According to r2SCAN, Cd2PbGeP4 in I-4 has an E_f of -0.07 eV atom⁻¹.
According to HSE06, a substitutional mercury impurity at the zinc site in Ni6Zn2N in P4/mmm (on 1 of 8 sublattice sites) has a substitution energy of 1.14 eV.
According to HISS, CdHgZn3Te5(11-20) in R3m (d_slab = 8.8 Å) has a calculated E_g of 2.40 eV.
At the HSE06 level, a substitutional cadmium impurity at the indium site in InGa2AlAs4 in Pmm2 (on 1 of 4 sublattice sites) shows a calculated maximum bandgap in the neighbourhood of the Fermi energy of 0.817 eV and a calculated occupied-unoccupied gap of 0.000 eV.
According to HSE06, Rb2MoWCl12 in R-3m has a magnetic moment of 0.12 μB per atom.
According to LDA, a substitutional chlorine impurity at the sulfur site (next to 2 Cd and 2 Zn) in Mg2CdZn3S6 in Cm (on 1 of 12 sublattice sites) (remark: doubtful: it includes the strain energy of another functional's geometry) has a substitution energy of 1.35 eV.
At the PET-OMat-S (machine-learned potential) level, In8P5As2Sb in Amm2 shows a bulk modulus of 51 GPa.
At the r2SCAN level, a substitutional bromine impurity at the sulfur site in AlPSSe3 in P1 (on 1 of 8 sublattice sites) shows a total spin moment per cell of 1 μB and a largest atomic spin magnetic moment of 0.262 μB.